Relaxed structures from a DFT study of the aqueous cleavage of the Si-N bond of SiF3-NHSi(NH2)3 (a cluster model of silicon nitride) by F⁻; 3 further explicit waters

They can include metastable forms and fragments. Learned potentials proposed many of the starting structures.

The reactants' complex (4 F, 13 H, 4 N, 3 O and 2 Si atoms, charge -1, singlet), relaxed in B3LYP-D4 in a continuum of water:
26
pbc="F F F"
N -0.004 -1.706 -2.362
Si 0.34 -0.302 -1.435
N -0.641 0.983 -2.026
N 1.933 0.358 -1.321
N -0.059 -0.803 0.185
Si -1.054 -2.062 0.61
F -2.523 -2.049 -0.02
F -0.494 -3.511 0.238
F -1.294 -2.099 2.191
F -0.009 1.268 2.085
O 1.862 2.475 0.659
O -1.92 2.067 0.407
O 0.089 -0.205 4.22
H 0.483 -2.579 -2.167
H -0.157 -1.61 -3.364
H -0.188 1.831 -2.364
H -1.448 0.761 -2.608
H 2.638 -0.227 -0.872
H 2.33 0.754 -2.174
H 0.079 -0.089 0.928
H 1.931 1.811 -0.066
H 1.178 2.076 1.254
H -1.254 1.8 1.087
H -1.542 1.719 -0.431
H 0.052 0.37 3.406
H -0.329 -1.033 3.94

The products' complex (4 F, 13 H, 4 N, 3 O and 2 Si atoms, charge -1, singlet), relaxed in B3LYP-D4 in a continuum of water:
26
pbc="F F F"
N -0.608 -0.16 -1.41
Si -0.607 -1.522 -0.331
N -2.047 -2.36 -0.733
N 0.621 -2.716 -0.364
N -0.382 -0.758 1.217
Si 2.865 1.338 0.622
F 3.46 1.186 -0.9
F 4.415 1.079 1.244
F 2.87 2.845 1.275
F 1.334 1.719 -0.085
O -0.998 2.665 1.136
O -2.769 1.444 -0.67
O 2.266 0.048 1.439
H -0.681 -0.372 -2.406
H 0.145 0.516 -1.264
H -2.905 -1.849 -0.925
H -2.249 -3.267 -0.319
H 1.552 -2.504 -0.013
H 0.663 -3.393 -1.122
H -0.444 -1.37 2.032
H -0.152 2.357 0.759
H -0.934 0.081 1.398
H -3.008 2.016 -1.415
H -1.674 2.293 0.526
H 1.298 -0.175 1.323
H -2.031 0.861 -1.015

An intermediate (4 F, 13 H, 4 N, 3 O and 2 Si atoms, charge -1, singlet), relaxed in B3LYP-D4 in a continuum of water:
26
pbc="F F F"
N 1.591 1.228 1.092
Si 0.056 1.421 0.296
N -0.188 3.012 -0.311
N -1.071 0.907 1.529
N 0.059 0.34 -1.048
Si -1.237 -0.417 -1.867
F -2.375 0.613 -1.127
F -1.805 0.041 -3.339
F -2.029 -1.72 -1.232
F -0.171 -1.508 -2.667
O 1.782 -1.64 1.255
O -1.006 -1.883 1.604
O 2.022 -2.663 -1.33
H 1.64 1.525 2.067
H 2.401 1.615 0.606
H -0.749 3.13 -1.153
H -0.358 3.78 0.336
H -0.864 1.238 2.474
H -2.048 1.123 1.33
H 0.977 -0.051 -1.253
H 0.831 -1.841 1.413
H 1.799 -0.649 1.201
H -1.064 -0.883 1.61
H -1.394 -2.133 0.749
H 1.949 -2.281 -0.424
H 1.253 -2.303 -1.811

An intermediate (4 F, 13 H, 4 N, 3 O and 2 Si atoms, charge -1, singlet), relaxed in B3LYP-D4 in a continuum of water:
26
pbc="F F F"
N -0.523 -1.417 1.17
Si 1.059 -0.924 0.688
N 2.256 -0.332 1.746
N 1.72 -2.298 -0.07
N 0.736 0.475 -0.4
Si -0.059 2.184 0.272
F -0.251 1.465 1.815
F -0.622 3.679 0.845
F 1.541 2.611 0.689
F 0.169 2.794 -1.296
O -1.956 -2.115 -1.234
O -2.176 0.39 -2.5
O -1.649 1.634 -0.204
H -1.089 -0.707 1.634
H -0.58 -2.287 1.699
H 2.726 -0.965 2.389
H 2.156 0.599 2.143
H 1.146 -2.92 -0.635
H 2.695 -2.326 -0.356
H 1.617 0.747 -0.847
H -1.486 -1.871 -0.4
H -1.976 0.904 -1.667
H -2.026 -1.269 -1.729
H 0.136 0.165 -1.17
H -2.122 1.195 0.515
H -1.443 0.591 -3.101

An intermediate (4 F, 13 H, 4 N, 3 O and 2 Si atoms, charge -1, singlet), relaxed in B3LYP-D4 in a continuum of water:
26
pbc="F F F"
N -1.908 1.016 1.138
Si -0.706 0.947 -0.095
N 0.868 1.574 0.709
N -1.212 2.009 -1.319
N -0.195 -0.529 -0.695
Si 0.732 -1.799 0.226
F 0.286 -1.034 1.73
F 1.13 -2.629 -1.224
F 1.606 -2.983 1.128
F -0.68 -2.825 0.378
O 2.215 -0.797 0.161
O 2.607 0.447 -2.187
O -3.103 -1.618 0.774
H -1.631 0.787 2.092
H -2.539 1.818 1.147
H 0.758 1.851 1.69
H 1.257 2.383 0.211
H -0.742 2.041 -2.22
H -1.711 2.873 -1.121
H 2.939 -1.18 0.674
H 1.574 0.801 0.662
H -0.671 -0.866 -1.528
H 1.693 0.516 -2.501
H 2.51 -0.041 -1.325
H -2.254 -2.083 0.613
H -2.822 -0.68 0.883

An intermediate (4 F, 13 H, 4 N, 3 O and 2 Si atoms, charge -1, singlet), relaxed in B3LYP-D4 in a continuum of water:
26
pbc="F F F"
N 0.901 -0.448 2.243
Si -0.315 -0.523 0.972
N -0.045 -1.953 0.024
N -1.854 -0.488 1.731
N -0.182 0.857 -0.046
Si 1.318 1.479 -0.857
F 0.855 3.082 -0.535
F 0.703 1.531 -2.43
F 1.904 -0.111 -1.053
F 2.835 2.057 -1.381
O -2.068 0.671 -2.122
O -2.121 -2.133 -1.904
O 2.224 1.479 0.932
H 1.399 -1.313 2.458
H 0.615 -0.015 3.123
H 0.798 -1.916 -0.552
H -0.056 -2.835 0.538
H -2.011 -1.053 2.563
H -2.696 -0.462 1.159
H -1.389 0.715 -1.388
H -1.566 0.968 -2.896
H -0.699 1.637 0.363
H -2.205 -1.175 -2.105
H -1.399 -2.139 -1.222
H 3.186 1.368 0.864
H 1.867 0.721 1.52

An intermediate (4 F, 13 H, 4 N, 3 O and 2 Si atoms, charge -1, singlet), relaxed in B3LYP-D4 in a continuum of water:
26
pbc="F F F"
N -0.122 1.423 -0.866
Si -0.292 -0.335 -1.393
N -1.5 -0.498 -2.573
N 1.218 -0.65 -2.098
N -0.655 -1.166 0.054
Si -1.89 -0.916 1.241
F -1.349 -2.238 2.165
F -3.361 -1.64 1.072
F -2.501 0.43 0.326
F 1.876 1.643 0.813
O 1.091 0.521 3.064
O 3.65 0.14 -0.326
O -1.702 0.074 2.588
H -0.979 1.721 -0.385
H 0.69 1.554 -0.183
H -2.472 -0.62 -2.302
H -1.418 -0.049 -3.482
H 1.32 -1.432 -2.741
H 2.086 -0.463 -1.59
H 2.985 0.715 0.15
H 1.378 0.942 2.213
H -0.031 -1.946 0.253
H -1.997 0.984 2.438
H 3.811 -0.604 0.272
H 0.136 0.346 2.944
H 0.027 2.063 -1.654

An intermediate (4 F, 13 H, 4 N, 3 O and 2 Si atoms, charge -1, singlet), relaxed in B3LYP-D4 in a continuum of water:
26
pbc="F F F"
N 1.402 -2.641 -0.389
Si 0.971 -0.984 -0.519
N 2.133 0.241 -0.092
N 0.596 -0.647 -2.174
N -0.426 -0.715 0.469
Si -0.543 -0.276 2.111
F -1.308 -1.21 3.211
F -0.057 1.18 2.677
F 0.951 -0.948 2.511
F -2.048 2.155 0.076
O 0.625 2.703 -0.346
O -1.96 0.783 -2.284
O -2.193 0.565 1.831
H 1.282 -3.106 0.509
H 2.245 -2.981 -0.851
H 2.417 0.263 0.888
H 2.976 0.282 -0.668
H 0.478 -1.434 -2.81
H 1.115 0.096 -2.64
H -1.104 0.296 -2.251
H 1.13 1.858 -0.258
H -1.256 -0.526 -0.089
H -2.95 -0.024 1.683
H -2.169 1.316 1.017
H -0.313 2.47 -0.175
H -1.996 1.284 -1.438
